DFT results

monoclinic K$_{2}$SnSbH (P2$_{1}$/m, #11), antimony-121 Mössbauer spectra by r²SCAN+rVV10 -> Sb Mössbauer isomer shift with respect to InSb 0.24 mm/s, Mössbauer quadrupole coupling of antimony 14.64 mm/s, principal component of the electric field gradient at the antimony site -33.4 ×10²¹ V/m², (V$_{xx}$ − V$_{yy}$)/V$_{zz}$ at the Sb site 0.40
Au14SnSb (Amm2), 121Sb Mössbauer spectrum by DFT-r2SCAN -> Sb Mössbauer isomer shift with respect to InSb -2.03 mm/s, Mössbauer quadrupole coupling of antimony 2.47 mm/s, principal component of the electric field gradient at the antimony site -5.64 ×10²¹ V/m², (V$_{xx}$ − V$_{yy}$)/V$_{zz}$ at the Sb site 0.07